SCAN+rVV10 predicts that Y2NiCu (Amm2) has a ΔH_f of -0.38 eV/atom.

DFT (r2SCAN) predicts that CoNiAgIr (Pmm2) has a ΔH_f of 0.32 eV/atom.

optB86b-vdW gives monoclinic Cs2Cd2SSe2 (C2/m, monoclinic) (remark: doubtful: it includes the strain energy of another functional's geometry) a ΔH_f of -0.97 eV/atom.

hybrid DFT (HSE06) gives tetragonal Sc2IrSn (P4/mmm, tetragonal) (remark: doubtful: it includes the strain energy of another functional's geometry) a ΔH_f of -0.89 eV/atom.

BEEF-vdW predicts that rhombohedral HgGeSb2 (R-3m, rhombohedral) has a ΔH_f of 0.22 eV/atom.

DFT-LDA predicts that monoclinic AlInSi2O7 (C2, monoclinic) has a ΔH_f of -2.86 eV/atom.

hybrid DFT (HSE06) predicts that trigonal TiCo2P2 (P-3m1, trigonal) has a ΔH_f of -0.66 eV/atom.

DFT (r2SCAN) gives tetragonal LiGa2Ge (P4/mmm, tetragonal) a ΔH_f of -0.08 eV/atom.